alpha-aluminum(III) oxide [#167], Agᵢ, charge +2, spin 1/2, about Ci symmetry, nucleus: Al with 6 O at 1.79 to 2.10 Å, 2.3 Å from the atom with the most spin, mean of 2 alike; PBEsol on HSE06 geometries; quadrupole coupling eQVzz/h of ²⁷Al -1.47 MHz; net spin on the atom (in its Voronoi cell) -0.004 electrons
wurtzite aluminium nitride [#186], Na_{Al}, charge +1, spin 3/2, about C3v symmetry, nucleus: Al with 4 N at 1.87 to 1.88 Å, 1.88 Å from the atom with the most spin, mean of 6 alike; hybrid DFT (HSE06); quadrupole coupling eQVzz/h of ²⁷Al 3.72 MHz; field-gradient asymmetry η 0.81; net spin on the atom (in its Voronoi cell) -0.003 electrons; net s spin on the atom (in its PAW sphere) -0.003 electrons; net p spin on the atom (in its PAW sphere) -0.005 electrons; net d spin on the atom (in its PAW sphere) 0.004 electrons